[r²SCAN+rVV10//rev-vdW-DF2] adsorbed SiF4 on Si-terminated C54-TiSi2(111) (remark: the same calculation in rev-vdW-DF2 missed its lab check): surface binding energy of the adsorbate, E_b (negative if bound) = -0.23 eV, ΔE_form with HF, SiH4 and H2 gases as the energy reference = -5.77 eV
[rev-vdW-DF2] vtms adsorbed on Cu(111), vtms: vinyltrimethylsilane, SiC5H12 (remark: this method missed its lab check): surface binding energy of the adsorbate, E_b (negative if bound) = -0.59 eV, ΔE_form with CH4, SiH4 and H2 gases as the energy reference = 2.55 eV
[r²SCAN+rVV10] tBuCOOH adsorbed on amorphous SiO2 with 4.1 OH per nm², non-dissociative adsorption, θ = 0.69 nm⁻² (remark: this method missed its lab check; one small patch, and a learned potential made the glass; the surface is metastable, as it has a lower form): adsorption energy, negative when adsorption is favourable = -1.32 eV
[ωB97M-V//r²SCAN+rVV10] acetylacetone (enol) adsorbed on AlN(0001), with NH2 on three in four of the top Al atoms and NH3 on the rest, non-dissociative adsorption, θ = 1.00 nm⁻² (remark: not checked against measurements; the slab has an unscreened polarization field): adsorption energy, negative when adsorption is favourable = -0.67 eV